Simulation summary

1. elemental silicon (P2_1/m, No. 11): PBEsol lowest zone-centre optic mode frequency (negative when imaginary) 62.96 cm⁻¹
2. diindium selenide (P-3m1, No. 164), (11-20) plane strained biaxially by -1.5%, remaining dimensions unchanged: HSE06 lowest zone-centre optic mode frequency (negative when imaginary) 81.09 cm⁻¹
3. chlorine trifluoride (Cmc2_1, No. 36): r2SCAN+D3(BJ) (remark: doubtful: it relaxed to a cell whose proportions differ from the given one's by over 8%) lowest zone-centre optic mode frequency (negative when imaginary) 76.29 cm⁻¹
4. Ti4VC4 (I4/m, No. 87): r2SCAN lowest zone-centre optic mode frequency (negative when imaginary) 230.9 cm⁻¹